Computed values

According to r2SCAN+rVV10, MgBr6 (space group P-1) has a smallest bromine–bromine separation d$_{min}$ of 2.39 Å and a shortest Mg–Br distance of 2.63 Å.